When the reaction ReOF$_{5}$(g) + e⁻ → ReOF$_{4}$(g) + F⁻(g) is calculated with CCSD(T)//ωB97X-D3(BJ) (remark: not checked against measurements; some of this molecule's thresholds have a large triples correction), the E$_{th}$ (thermochemical, 0 K) is -0.58 eV.
When the gas-phase ion-pair formation e⁻ + Mg(EtCp)F → Mg(EtCp)⁺ + F⁻ + e⁻ is calculated with CCSD(T)//ωB97X-D3(BJ) (remark: not checked against measurements), the E$_{th}$ (thermochemical, 0 K) is 9.21 eV.